Simulation summary

crystal, space group, case, theory, remark, result
TaNiTe2 (tantalum nickel telluride), Pmna, "r2SCAN-relaxed structure, c < b < a", HSE06 + Boltzmann transport with a constant relaxation time, "the same calculation in r2SCAN missed its lab check on Hall coefficients for a constant mean free path; without dispersion, so weakly bound layers or chains may lie too far apart; so anisotropic that a polycrystal's value can lie far from the mean", "ordinary low-field Hall coefficient RH for B ∥ a at 295 K (negative for electrons) -10.0 ×10⁻¹⁰ m³/C; ordinary low-field Hall coefficient RH for B ∥ b at 295 K (negative for electrons) 12.1 ×10⁻¹⁰ m³/C; ordinary weak-field Hall coefficient at 295 K with the field along the c axis (negative for electron-like carriers) -18.9 ×10⁻¹⁰ m³/C; low-field ordinary Hall constant at 295 K, averaged over field directions (positive if hole-like) -5.59 ×10⁻¹⁰ m³/C"
Ca2Pd2Ag intermetallic, Immm, "crystal structure from r²SCAN, cell edges a, b, c in order of increasing length", HSE06 + Boltzmann transport with a constant relaxation time, the same calculation in r2SCAN missed its lab check on Hall coefficients for a constant mean free path, "ordinary low-field Hall coefficient RH for B ∥ a at 295 K (negative for electrons) -2.25 ×10⁻¹⁰ m³/C; ordinary low-field Hall coefficient RH for B ∥ b at 295 K (negative for electrons) -3.72 ×10⁻¹⁰ m³/C; ordinary weak-field Hall coefficient at 295 K with the field along the c axis (negative for electron-like carriers) -1.39 ×10⁻¹⁰ m³/C; low-field ordinary Hall constant at 295 K, averaged over field directions (positive if hole-like) -2.45 ×10⁻¹⁰ m³/C"
Sc2Ru12P7, P-6, r2SCAN structure, LAK + Boltzmann transport with a constant mean free path, the same calculation in r2SCAN missed its lab check; so anisotropic that a polycrystal's value can lie far from the mean, "ordinary low-field Hall coefficient RH for B ∥ a at 295 K (negative for electrons) 4.86 ×10⁻¹⁰ m³/C; ordinary weak-field Hall coefficient at 295 K with the field along the c axis (negative for electron-like carriers) 10.1 ×10⁻¹⁰ m³/C; low-field ordinary Hall constant at 295 K, averaged over field directions (positive if hole-like) 6.60 ×10⁻¹⁰ m³/C"
La7Pd3 intermetallic, P6_3mc, structure optimized with r2SCAN, HSE06 + Boltzmann transport with a constant relaxation time, the same calculation in r2SCAN missed its lab check on Hall coefficients for a constant mean free path, "ordinary low-field Hall coefficient RH for B ∥ a at 295 K (negative for electrons) 7.21 ×10⁻¹⁰ m³/C; ordinary weak-field Hall coefficient at 295 K with the field along the c axis (negative for electron-like carriers) -17.9 ×10⁻¹⁰ m³/C; low-field ordinary Hall constant at 295 K, averaged over field directions (positive if hole-like) -1.16 ×10⁻¹⁰ m³/C"
low-temperature covellite (CuS), -, "crystal structure from r²SCAN, cell edges a, b, c in order of increasing length", HSE06 + Boltzmann transport with a constant relaxation time, the same calculation in r2SCAN missed its lab check on Hall coefficients for a constant mean free path; so anisotropic that a polycrystal's value can lie far from the mean, "ordinary low-field Hall coefficient RH for B ∥ a at 295 K (negative for electrons) 3.62 ×10⁻¹⁰ m³/C; ordinary low-field Hall coefficient RH for B ∥ b at 295 K (negative for electrons) 4.27 ×10⁻¹⁰ m³/C; ordinary weak-field Hall coefficient at 295 K with the field along the c axis (negative for electron-like carriers) 6.67 ×10⁻¹⁰ m³/C; low-field ordinary Hall constant at 295 K, averaged over field directions (positive if hole-like) 4.85 ×10⁻¹⁰ m³/C"
ullmannite-type PdSbS, P213, r2SCAN structure, HSE06 + Boltzmann transport with a constant mean free path, the same calculation in r2SCAN missed its lab check; the mean Hall coefficient's sign depends on the scattering that is assumed, weak-field ordinary Hall coefficient at 295 K 10.0 ×10⁻¹⁰ m³/C
β-Pd2As, -, structure optimized with r2SCAN, HSE06 + Boltzmann transport with a constant relaxation time, the same calculation in r2SCAN missed its lab check on Hall coefficients for a constant mean free path, "ordinary low-field Hall coefficient RH for B ∥ a at 295 K (negative for electrons) 0.228 ×10⁻¹⁰ m³/C; ordinary weak-field Hall coefficient at 295 K with the field along the c axis (negative for electron-like carriers) 0.572 ×10⁻¹⁰ m³/C; low-field ordinary Hall constant at 295 K, averaged over field directions (positive if hole-like) 0.343 ×10⁻¹⁰ m³/C"
Ca5Au3 intermetallic, I4/mcm, structure optimized with r2SCAN, PBEsol + Boltzmann transport with a constant relaxation time, the same calculation in r2SCAN missed its lab check on Hall coefficients for a constant mean free path; a component's sign depends on the scattering that is assumed, "ordinary low-field Hall coefficient RH for B ∥ a at 295 K (negative for electrons) -11.2 ×10⁻¹⁰ m³/C; ordinary weak-field Hall coefficient at 295 K with the field along the c axis (negative for electron-like carriers) -0.158 ×10⁻¹⁰ m³/C; low-field ordinary Hall constant at 295 K, averaged over field directions (positive if hole-like) -7.50 ×10⁻¹⁰ m³/C"